Computed values

With r2SCAN molecular dynamics, we obtain for the recoil ejection of HfS from the surface of reconstructed bare m-HfO2 (001) doped with S on O sites (0.9 nm⁻²) (outward-normal kick to the whole HfS group incl. shared ligands, 5 Hf-O and 2 S-Hf bonds to the surface, Hf 0.88 Å below the highest atom, 1.06 nm² cell, 0 K) (remark: not checked against measurements; the threshold for a recoil of one of its atoms alone could be quite different) a recoil ejection threshold for Hf leaving as HfO2S of 21.0 eV.